Task: estimate the GGA-PBE result for rock-salt NbC.
Answer: v<sub>L</sub> 8.63 km/s, transverse acoustic velocity 5.15 km/s and T<sub>D</sub> 753 K
Experiment gives it a Debye temperature of 740 K (NaCl type, from elastic constants).